{"formula": "orthorhombic LuNi", "sg": "Pnma", "xc": "r²SCAN", "cell parameter a [angstrom]": 6.949, "b-axis length [angstrom]": 4.009, "unit-cell parameter c [angstrom]": 5.317}